At the r²SCAN+rVV10 level, Cd2Mg4Cu9Sb3O18 [C2/m] shows a volume per atom of 12.4 Å^3/atom.
At the r2SCAN level, Al2Co [Fm-3m] shows a volume per atom of 14.7 Å^3/atom.
At the r²SCAN+rVV10 level, TiSb2O8H2 [C2/m] shows a volume per atom of 10.2 Å^3/atom.
At the r2SCAN level, Hg2V6Ta3B16 [Immm] shows a volume per atom of 9.5 Å^3/atom.
At the r²SCAN+rVV10 level, PdAlGe2Ir2Te3 [P21/c] shows a volume per atom of 20.3 Å^3/atom.
According to r²SCAN+D4, WTe2 [P-62c] has a volume per atom of 27.2 Å^3/atom.
According to r2SCAN, Th2PO2 [P-3m1] has a volume per atom of 19.1 Å^3/atom.
According to r2SCAN, MnMo4SiB2 [I4/mcm] has a volume per atom of 12.1 Å^3/atom.
At the r²SCAN+rVV10 level, Ni7La2Ca3 [P-3m1] shows a volume per atom of 22.3 Å^3/atom.
According to r2SCAN, GeAs2 [Pnnm] has a volume per atom of 21.4 Å^3/atom.
At the r2SCAN level, MgCa2O3 [P-3m1] shows a volume per atom of 12.2 Å^3/atom.
According to revTPSS, TaHf3Mg5La7O24 [P1] has a volume per atom of 13.0 Å^3/atom.
According to r2SCAN, Ni2Fe3Mn3Zr4 [Amm2] has a volume per atom of 15.3 Å^3/atom.
According to PBEsol, GaCa3O [Pm-3m] has a volume per atom of 21.2 Å^3/atom.
According to HSE06+D3, Pb2SeI2 [R-3m] has a volume per atom of 34.9 Å^3/atom.
At the r2SCAN level, Y2Gd5CaN8 [I4/mmm] shows a volume per atom of 15.1 Å^3/atom.